{"compound": "MoTaN2", "space_group": "P-6", "method": "r²SCAN", "volume [Å³/atom]": 11.1}
{"compound": "SbTe5", "space_group": "P2/m", "system": "biaxially strained by +3% in the (001) plane, cell otherwise fixed", "method": "PBEsol", "remark": "without LO-TO splitting", "top optical phonon [cm-1]": 137}
{"compound": "SbAsSSe2", "space_group": "C2/m", "method": "optB88-vdW", "volume [Å³/atom]": 24.9}
{"compound": "AgSrI3Br3", "space_group": "P1", "method": "HSE06", "density of states within about 0.4 eV of the Fermi level [states/eV per atom]": 0.295}
{"compound": "PtFeMn", "space_group": "Imm2", "system": "in the unit cell of MnFeNi", "method": "PBEsol", "remark": "doubtful", "density of states within about 0.2 eV of the Fermi level [states/eV per atom]": 0.987, "mean Fermi velocity [10⁵ m/s]": 3.439, "spin polarisation near the Fermi level [%]": -23.94, "largest spin moment on one atom [μB]": 1.418}
{"compound": "CdMgSe2", "space_group": "P-4m2", "method": "PET-OMat-S (machine-learned potential)", "remark": "without LO-TO splitting", "top optical phonon [cm-1]": 301}
{"compound": "CdMgSTe", "space_group": "Pmm2", "system": "(001) plane strained biaxially by -4.5%", "method": "PET-MAD-S 1.6+D3(BJ) (machine-learned potential)", "volume [Å³/atom]": 27.4}
{"compound": "PbGeO4", "space_group": "P2_1/c", "method": "HISS+SOC", "remark": "doubtful", "hole mass (harmonic mean over directions) [m_e]": 1.803}